DFT results

Experimentally, ZnSnO3 (phase not stated) has a band gap of 3.5 eV (1e+20 carriers per cm³). We ran LDA on zinc metastannate (ZnSnO<sub>3</sub>) (R32) and found that its theoretical band gap is 1.16 eV.

When NiRu<sub>2</sub>Al<sub>3</sub> (P-3m1) is calculated with PBE, the density is 7.255 g/cm³, the mean distance to the nearest neighbour is 2.542 Å, the lattice constant a is 4.199 Å, the lattice constant c is 5.122 Å and the mean distance from the Ru site to its 8 nearest neighbours is 2.567 Å.

We ran HSE06@PBE on Ge<sub>3</sub>HfO<sub>8</sub> (Immm) (ε_[010] = +0.75%, uniaxial) and found that its theoretical band gap is 3.33 eV.

We ran LDA on a nanosheet of ordered SnS<sub>1.5</sub>Se<sub>0.5</sub> (+1% in-plane biaxial strain) and found that its theoretical band gap is 1.00 eV.

When NaBe<sub>3</sub>FeF<sub>9</sub> (P-6c2) is calculated with r2SCAN, the magnetic moment is 0.29 μB per atom.

When PbSi<sub>2</sub>C<sub>3</sub> (Imm2) (ε_[010] = +2.4%, uniaxial) is calculated with PET-MAD-S 1.6+D3(BJ) (machine-learned potential), the energy relative to the unstrained cell is 7.455 meV/atom and the uniaxial stress, positive in tension is 7.865 GPa.

We ran PBEsol on Au3InBi4 (P-3m1) (on the lattice of Au3InSn4) and found that its mean distance to the nearest neighbour is 2.858 Å and its mean distance from the Bi site to its first shell of neighbours is 3.003 Å.

We ran PBEsol on ordered Ga<sub>0.5</sub>Al<sub>0.5</sub>N (P3m1) (+3% (0001) biaxial strain, out-of-plane dimension fixed) and found that its hole mass (harmonic mean over directions) is 0.582 m_e, its energy relative to the unstrained cell is 28.28 meV/atom and its mean in-plane stress, positive in tension is 12.94 GPa.

We ran MACE-MPA-0 (machine-learned potential) on CrMoN<sub>2</sub> (P-6m2) (remark: not the ground state) and found that its bulk modulus is 305 GPa.

When Al3Ga2P4As (R3m) is calculated with PBE+D3(BJ), the hole mass (harmonic mean over directions) is 0.257 m_e.

We ran PBE on HfSiC<sub>2</sub> (R3m) (remark: doubtful) and found that its hole mass (harmonic mean over directions) is 1.163 m_e.

We ran LDA on Ga2AlN3 (P3m1) and found that its electron effective mass is 0.22 electron masses.

We ran PBEsol on calcium ferrite (CaFe<sub>2</sub>O<sub>4</sub>) (Cmcm) and found that its longest distance from O to its first shell of neighbours is 2.087 Å.

We ran PET-OMat-S (machine-learned potential) on SrZn<sub>2</sub>N<sub>2</sub> (P2/m) and found that its formation energy is -0.11 eV per atom.

When NbRuN<sub>2</sub> (P-6) is calculated with SevenNet-l3i5 (machine-learned potential), the volume is 11.3 Å³ per atom.

When ordered In<sub>0.25</sub>Ga<sub>0.75</sub>Se (P3m1) is calculated with PBE+D3(BJ), the elastic constant C13 is 11.93 GPa, the elastic constant C33 is 35.80 GPa, the elastic constant C44 is 10.20 GPa and the Poisson's ratio (Hill average) is 0.252.

When ordered PbS<sub>0.5</sub>Se<sub>0.5</sub> (P4/mmm) is calculated with LDA (remark: doubtful: it includes the strain energy of another functional's geometry), the formation energy is -0.54 eV per atom.

We ran PBEsol on Zn3InAlO6 (R3m) (-2% biaxial strain in the (0001) plane) and found that its lattice constant a is 3.188 Å, its lattice constant c is 42.08 Å, its density is 5.836 g/cm³, its mean distance to the nearest neighbour is 1.946 Å, its shortest distance from Zn to its first shell of neighbours is 1.958 Å and its longest distance from Zn to its first shell of neighbours is 1.968 Å.

When Heusler MnPd<sub>2</sub>Ge (Fm-3m) is calculated with PET-OMat-S (machine-learned potential), the volume is 15.1 Å³ per atom.

When ZrV<sub>2</sub>N<sub>3</sub> (I4/mmm) is calculated with optB88-vdW (remark: doubtful: it includes the strain energy of another functional's geometry), the formation energy is -1.37 eV per atom.

We ran PBEsol on FeGeSi (Ima2) ([001], [100] shear strain component = +3.6%) and found that its magnetic moment is 0.36 μB per atom.

When TaVN2 (Amm2) (+0.8% biaxial strain in the (001) plane) is calculated with PBE, the density of states within about 0.2 eV of the Fermi level is 0.103 states/eV per atom, the energy relative to the unstrained cell is 2.768 meV/atom and the mean in-plane stress, positive in tension is 5.782 GPa.

We ran PET-OMAD-S (machine-learned potential) on Pb<sub>3</sub>CdSSe<sub>3</sub> (R3m) and found that its bulk modulus is 54 GPa.

When ordered Cd<sub>0.5</sub>Hg<sub>0.5</sub>MnS<sub>2</sub> (P3m1) is calculated with r2SCAN (remark: not the ground state), the formation energy is -0.79 eV per atom.